Calculated properties

r²SCAN predicts that triclinic Ru3TiSc2Li2O12 (#1) has a density of 5.277 g cm⁻³, a mean nearest-neighbour (NN) spacing of 1.962 Å, a lattice parameter along the a axis of 5.092 Å, a b of 5.338 Å, a unit-cell parameter c of 7.489 Å and an average distance from Ti to its 6 nearest neighbors of 1.976 Å.
r²SCAN gives orthorhombic Al3CuInMg2Ge2 (#38) a density of 4.679 g cm⁻³, a mean nearest-neighbour (NN) spacing of 2.620 Å, a lattice parameter along the a axis of 4.045 Å, a b of 11.94 Å, a unit-cell parameter c of 6.662 Å and an average distance from Mg to its 11 nearest neighbors of 2.997 Å.
GGA-PBEsol gives RbNaCdSe2 (Cccm) a density of 4.294 g cm⁻³, a mean nearest-neighbour (NN) spacing of 2.916 Å, a lattice parameter along the a axis of 6.455 Å, a b of 14.20 Å, a unit-cell parameter c of 6.394 Å and an average distance from Se to its 4 nearest neighbors of 2.782 Å.
r²SCAN predicts that monoclinic Zr4HfInN4 (#8) has a density of 8.095 g cm⁻³, a mean nearest-neighbour (NN) spacing of 2.255 Å, a lattice parameter along the a axis of 13.85 Å, a b of 3.285 Å, a unit-cell parameter c of 6.625 Å and a conventional unit cell angle β of 103.6 degrees.
HSE predicts that Cs2InCrI3Cl3 (Fmm2) has a density of 4.003 g cm⁻³, a mean nearest-neighbour (NN) spacing of 2.872 Å, a lattice parameter along the a axis of 10.86 Å, a b of 12.12 Å, a unit-cell parameter c of 11.60 Å and an average Cl nearest-neighbor distance of 2.353 Å.
GGA-PBEsol gives cubic In3ZnCo4Ir4Hf4 (#215) a density of 14.31 g cm⁻³, a mean nearest-neighbour (NN) spacing of 2.689 Å, a lattice parameter along the a axis of 6.274 Å, an average distance from In to its 8 nearest neighbors of 2.735 Å and an average distance from Zn to its 8 nearest neighbors of 2.665 Å.
r²SCAN gives Ta4Nb2MoWCo4 (Amm2) a density of 13.18 g cm⁻³, a mean nearest-neighbour (NN) spacing of 2.539 Å, a lattice parameter along the a axis of 4.916 Å, a b of 8.639 Å, a unit-cell parameter c of 8.456 Å and an average distance from Mo to its 15 nearest neighbors of 2.951 Å.
HSE predicts that triclinic SnAg2BeTe3S (#1) has a density of 5.659 g cm⁻³, a mean nearest-neighbour (NN) spacing of 2.403 Å, a lattice parameter along the a axis of 6.136 Å, a b of 6.277 Å, a unit-cell parameter c of 7.172 Å and an average S nearest-neighbor distance of 2.079 Å.
GGA-PBEsol predicts that monoclinic ordered Au2Sn0.5Si0.25Ge0.25Sb (#12) has a density of 11.64 g cm⁻³, a mean nearest-neighbour (NN) spacing of 2.690 Å, a lattice parameter along the a axis of 11.12 Å, a b of 11.09 Å, a unit-cell parameter c of 7.635 Å and a conventional unit cell angle β of 133.3 degrees.
r²SCAN gives Sr3CaAu2Zn6 (Pm) a density of 6.553 g cm⁻³, a mean nearest-neighbour (NN) spacing of 2.830 Å, a lattice parameter along the a axis of 7.660 Å, a b of 4.616 Å, a unit-cell parameter c of 7.806 Å and a conventional unit cell angle β of 90.66 degrees.
r²SCAN predicts that orthorhombic ordered MnCoSi0.5Ge0.5 (#31) has a density of 7.263 g cm⁻³, a mean nearest-neighbour (NN) spacing of 2.360 Å, a lattice parameter along the a axis of 3.760 Å, a b of 5.861 Å, a unit-cell parameter c of 6.816 Å and an average distance from Si to its 9 nearest neighbors of 2.430 Å.
r²SCAN gives cubic PbCuNb6 (#200) a density of 9.604 g cm⁻³, a mean nearest-neighbour (NN) spacing of 2.616 Å, an average distance from Cu to its 12 nearest neighbors of 2.902 Å and an average distance from Pb to its 12 nearest neighbors of 2.948 Å.
r²SCAN gives BaSr3Pd2Ag6Ga8 (Fmm2) a density of 6.924 g cm⁻³, a mean nearest-neighbour (NN) spacing of 2.763 Å, a lattice parameter along the a axis of 9.040 Å, a b of 9.054 Å, a unit-cell parameter c of 21.31 Å and an average distance from Ba to its 18 nearest neighbors of 3.576 Å.
r2SCAN+D3(BJ) gives monoclinic ordered Hf0.75Ti0.25Br2.5I0.5 (#8) a density of 5.306 g cm⁻³, a mean nearest-neighbour (NN) spacing of 2.672 Å, a lattice parameter along the a axis of 14.37 Å, a b of 11.65 Å, a unit-cell parameter c of 6.999 Å and a conventional unit cell angle β of 119.1 degrees.
GGA-PBEsol predicts that CoPd2CuO (P4/mmm) has a density of 9.273 g cm⁻³, a mean nearest-neighbour (NN) spacing of 2.098 Å, an average distance from Pd to its 2 nearest neighbors of 2.120 Å and an average distance from Co to its 2 nearest neighbors of 1.749 Å.
r²SCAN gives orthorhombic Au5Pd3Nb (#44) a density of 15.51 g cm⁻³, a mean nearest-neighbour (NN) spacing of 2.783 Å, a lattice parameter along the a axis of 3.955 Å, a b of 8.797 Å, a unit-cell parameter c of 8.597 Å and an average distance from Pd to its 12 nearest neighbors of 2.865 Å.